compound  symmetry  case  functional  remark  result
33R-carborundum  -  +0.5% uniaxial strain parallel to [1-100]  PET-MAD-S 1.6+D3(BJ) (machine-learned potential)  -  strain-induced change in total energy 0.356 meV/atom; uniaxial tensile stress (negative in compression) 2.188 GPa
RhCoAs  Pnma  +1.2% uniaxial strain parallel to [010]  PBEsol  doubtful: it includes the strain energy of another functional's geometry  strain-induced change in total energy 2.821 meV/atom
rhombohedral germanium(II) selenide  R3m  -  PBE  -  polycrystalline shear modulus in the Voigt-Reuss-Hill approximation 25.22 GPa; aggregate Young's modulus Y (VRH) 61.49 GPa; C11 98.29 GPa; C12 23.95 GPa; C13 21.67 GPa
Sn2SiGeO8  Immm  -  PBEsol  -  a-axis length 6.019 Å; b 6.367 Å; cell length c 6.491 Å; ρ 6.223 g/cm^3; average distance from each atom to its closest neighbor 1.863 Å; minimum distance from O to its nearest neighbors 1.811 Å